Simulation summary

Se-doped InAlP2 (P4̅m2), 3.12% Se_P, 6.8×10²⁰ cm⁻³ (chemically ordered alloy, periodic neutral impurities, r2SCAN lattice of the undoped host, spin-orbit coupling neglected) was studied in TASK on r2SCAN geometries (remark: not checked against measurements; the band edge that is followed isn't the host's outermost in this method), where its theoretical host E_g without dopants equals 2.574 eV.